According to GGA-PBE, Ta2O5(010) surface in Cmmm (19.5 Å film) (remark: doubtful: it includes the strain energy of another functional's geometry) has a γ_surf of 0.62 J/m^2.
At the DFT-LDA level, the (100) surface of RuO2 in P42/mnm (11.2 Å film) (remark: doubtful: it includes the strain energy of another functional's geometry) shows a γ_surf of 2.00 J/m^2.